First-principles data

When Li2SnN2 (103) (I-42d) is calculated with DFT-r2SCAN, the surface energy per unit area is 1.37 J m-2.